Computed values

We ran DFT-HSE06 on a film with its surfaces parallel to the (111) planes of Cr2Pt6B (approximately 14 Å thick, indexed in the ordered unit cell, with V on the outermost Cr sites) and found that its work function is 5.57 eV.
When the VCr2 (001) surface (I4/mmm, #139) (film thickness 17.2 Å) is calculated with DFT-PBEsol, the work function is 3.77 eV.
When the Ta3W2Mo (010) surface (Cmmm, #65) (film thickness 6.8 Å) is calculated with DFT-PBEsol, the work function is 4.80 eV.
We ran DFT (LDA) on the Hf3Si (100) surface (I4/mmm, #139) (film thickness 4.1 Å) and found that its work function is 3.41 eV.
We ran DFT-HSE06 on the Sr2Pt2InSn3 (010) surface (Cm, #8) (film thickness 11.1 Å) and found that its work function is 3.85 eV.
We ran DFT-r2SCAN on the Ni2Sn3 (0001) surface (P6_3/mmc, #194) (film thickness 6.2 Å) (remark: doubtful) and found that its work function is 3.90 eV.
When an atomically thin sheet of MnNiS4 (C2/m, #12) (2-layer-thick film) is calculated with DFT (LDA), the work function is 6.04 eV.
We ran DFT-HSE06 on the Ni7Cu2 (10-10) surface (P-62m, #189) (film thickness 17.6 Å) (remark: doubtful) and found that its work function is 4.25 eV.
We ran DFT-r2SCAN on the (100) surface of ScAlGe (C2/m) (16.4 Å film) and found that its work function is 3.47 eV.
We ran DFT-HSE06 on the (110) surface of Ba2Rh (P42/mnm) (10.1 Å film) and found that its work function is 2.07 eV.
We ran DFT-PBEsol on the ScTe2 (100) surface (Immm, #71) (film thickness 11.7 Å) and found that its work function is 4.72 eV.
When a (001) film of Sc2NiAl4Si2 (about 9 Å thick (on the ordered crystal's own axes)) is calculated with DFT-r2SCAN, the work function is 3.17 eV.
When the YIr3 (100) surface (C2/m, #12) (film thickness 12.9 Å) is calculated with DFT-PBEsol, the work function is 4.47 eV.
We ran DFT-r2SCAN on the Sr4Mg3Ag (110) surface (P4/mmm, #123) (film thickness 11.4 Å) and found that its work function is 2.77 eV.
When the ZrGa2Al3 (001) surface (C2/c, #15) (film thickness 15.6 Å) is calculated with DFT-r2SCAN, the work function is 4.10 eV.
We ran r2SCAN+D3(BJ)-ATM on the (100) surface of Cd2SSe (Pmmn) (5.8 Å film) and found that its work function is 5.00 eV.